Calculated properties

| Formula | System | Method | Remark | Net Cu growth per cycle (300 °C) [atoms/nm²] | Net Cu growth per cycle (400 °C) [atoms/nm²] |
|---|---|---|---|---|---|
| thermal ALD of Cu on Cu(111) from [Cu(iPr-amd)]2, then O3 | doses: 10 Pa for 2 s then 100 Pa for 10 s, with 5 s purges, iPr-amd: N,N'-diisopropylacetamidinate | a mean-field microkinetic model on r²SCAN+rVV10//rev-vdW-DF2 (worse than guessing on published processes) | this model missed its lab check; the growth of metal is probably false, as such processes give oxides; the precursor already loosens a ligand as it lands; the model has no sink for the precursor's carbon, so any that stays limits growth; saturation is unsure, as dense layers rebuild the surface; unlimited, CVD-like growth from an endless supply of gas, with solid C favoured | 80000 | 200000 |